With HSE06, we obtain for AuAsO4 (space group I-4) a lattice parameter a of 6.048 Å, a lattice constant c of 4.559 Å, a ρ of 6.689 g/cc and a nearest-neighbor distance averaged over all atoms of 1.750 Å.